DFT results

Calculations on Zr3Si4Se [I-4m2] with DFT (r2SCAN) yield a shear elastic modulus of 90 GPa and an E of 217 GPa.
Calculations on BiAs3O6 [P21] with hybrid DFT (HSE06) yield a heat of formation of -1.2 eV atom⁻¹.
Calculations on Ti4TaN6 [C2/m] with DFT (r2SCAN) yield a ρ of 6.70 g/cm³, an E_compound − E_competing phases of 47 meV per atom, an E_coh of 6.73 eV atom⁻¹ and a DOS at the Fermi level of 0.34 per eV per atom.
Calculations on double perovskite Sr2AlTaO6 [Fm-3m] with DFT (r2SCAN) yield a net spin moment of 0.0 Bohr magnetons per atom.
Calculations on the (310) TaNb4S4 surface [I4/m] with DFT (r2SCAN) yield an E_surf of 1.0 J m-2.
With DFT (r2SCAN), we obtain for Li3MnAg4Sn4 [P-43m] a maximum local moment m_max of 4.27 μ_B, a volume magnetization μ0M of 0.18 T, an absolute value of the spin polarization at EF of 4 % and a FM stabilisation energy against the most favourable competing order of 14 meV per magnetic atom.
Calculations on AgSi2P3 [Cc] with hybrid DFT (HSE06) yield a calculated VBM–CBM gap of 0.9 eV.
With DFT (r2SCAN), we obtain for Au3Zn [Cmce] a bulk modulus K of 144 GPa.
With DFT (r2SCAN), we obtain for B1 YN a ρ of 5.82 g/cm³, an E_compound − E_competing phases of -335 meV per atom and an E_coh of 6.42 eV atom⁻¹. Experimentally, it has a density of 5.89 g/cm³ (X-ray density) and a cohesive energy of 1197 kJ/mol (heats of formation).
Calculations on NaSrSn3GeAs4 [R3m] with r2SCAN+rVV10 yield a shear elastic modulus of 32 GPa and an E of 77 GPa.
With the study of doping limits (r2SCAN, against HSE06's band edges), we obtain for Mg2BeGa4Al2Te12 [C2] a p-type pinning energy relative to the VBM of 0.80 eV, an n-type Fermi-level pinning position below the conduction band edge of 0.73 eV and a lower of the n-type and p-type doping limits of 0.73 eV.
Calculations on a neutral O vacancy in WAs2O7 [P1] with DFT (r2SCAN) yield a total magnetic moment change ΔM upon vacancy formation of 0.00 μ_B.